Calculated properties

With transition-state theory on r²SCAN+rVV10, we obtain for the reaction MoO2Cl2 → MoOCl2* + O* at a full inhibitor layer of butanethiol (bound by BuSH → C4H9S* + ½ H2; 6.1 per nm²) on bare W(110) (1.48 nm² cell, gas at 10 Pa) (remark: not checked against measurements; from a constrained structure, not a true saddle; the adsorbed precursor is ionized, so this holds only at about one per cell; the inhibitors move aside, over an unknown barrier; the top may be a constrained point on the way into the layer; with estimated vibrations) a log10 of the net rate per site in s⁻¹ at 250 °C, for this reaction in the absence of competing ones of -19.6, a log10 of the net rate per site in s⁻¹ at 400 °C, for this reaction in the absence of competing ones of -15.3 and a log10 of the net rate per site in s⁻¹ at 550 °C, for this reaction in the absence of competing ones of -12.6. With transition-state theory on optB88-vdW//r²SCAN+rVV10, we obtain for the reaction TiCl4 → TiCl3* + Cl* at a full inhibitor layer of acetylacetone (enol) (bound by Hacac → C5H7O2* + ½ H2; 3.4 per nm²), less one molecule per cell, on bare TiN(100) (1.78 nm² cell, gas at 10 Pa) (remark: not checked against measurements; from a constrained structure, not a true saddle; the rate leaves out the wait in a deeper state, so may be far too fast; the top may be a constrained point on the way into the layer; with estimated vibrations) a lg(k$_{rev}$/s⁻¹), T = 250 °C of -9.3. Calculations on the reaction [C6H5O]* + MoCl5 → Cl* + [C6H5O]MoCl4 at a full inhibitor layer of phenol (bound by phenol + OH* → C6H5O* + H2O; 4.1 per nm²), less one molecule per cell, on amorphous SiO$_2$ film surface with an areal OH density of 4.1/nm² (at a gas pressure of 10 Pa, in a 1.45 nm² simulation cell) with transition-state theory on rev-vdW-DF2//r²SCAN+rVV10 (remark: not checked against measurements; an unconfirmed saddle; one patch of a glass that a learned potential made; the slab has a lower form; with estimated vibrations) yield an Arrhenius activation energy of the surface reaction starting from the adsorbed state at 400 °C of 1.52 eV, a lg(k/s⁻¹) for the reaction starting from the adsorbed state, 400 °C of -0.1, a lg(k$_{rev}$/s⁻¹), T = 400 °C of 2.2 and a log10 of the reaction probability per surface collision at 400 °C of -13.1. Calculations on the reaction C2H3O2* + H2O → AcOH + OH* at a full inhibitor layer of acetic acid (bound by AcOH → C2H3O2* + ½ H2; 7.2 per nm²) on clean (111) facet of Pt (supercell area of 1.67 nm²) with r²SCAN+rVV10 yield a Bader net atomic charge of the reacting H at the saddle point of 0.65 e. Calculations on the reaction MoF6 → MoF5(Cl)* + F* (in which the surface's Si-Cl bond parts, with what it took from the surface in brackets) on β-Si$_3$N$_4$(0001) terminated with 6.0 Cl/nm² and 6.0 NH/nm² (supercell area of 1.50 nm²) with HSE06-D3(BJ)//r²SCAN+rVV10 with a ωB97M-V cluster correction (remark: r2SCAN+rVV10 missed its lab check on barriers) yield an apparent barrier (transition state vs. separated reactants) of 1.54 eV. With r²SCAN+rVV10, we obtain for the reaction HfCp(NMe2)3 → Hf(NMe2)3* + C5H5* (HfCp(NMe2)3 = (cyclopentadienyl)tris(dimethylamido)hafnium) on bare Cu(100) (1.01 nm² cell) (remark: this method missed its lab check on barriers; a higher saddle may lie on the way; crowded by its periodic images; the adsorbed molecule has a nearly broken bond) an activation barrier from the adsorbed state of 0.92 eV. With transition-state theory on ωB97M-V//r²SCAN+rVV10, we obtain for the reaction O-H* + Ru(EtCp)2 → O-Ru(EtCp)* + EtCpH (Ru(EtCp)2 = bis(ethylcyclopentadienyl)ruthenium) on monoclinic HfO$_2$(001) (aminated, bridging NH$_2$: 3.8 nm⁻², bridging OH: 3.8 nm⁻²) (at a gas pressure of 10 Pa, in a 1.06 nm² simulation cell) (remark: not checked against measurements; the slab has a lower form) an Arrhenius desorption energy E$_{des}$ of the gaseous product, T = 250 °C of 0.76 eV and a log10 of the desorption rate constant of the gaseous product in s⁻¹ at 250 °C of 11.2. Calculations on (cyclopentadienyl)tris(dimethylamido)hafnium adsorbed on a full inhibitor layer of 1-octanethiol (bound by OctSH → C8H17S* + ½ H2; 5.7 per nm²) on clean (0001) facet of Ru (supercell area of 1.57 nm²) with transition-state theory on optB88-vdW//r²SCAN+rVV10 (remark: not checked against measurements; with estimated vibrations) yield a log10(k$_{des}$/s⁻¹) for molecular desorption at 150 °C of 11.9.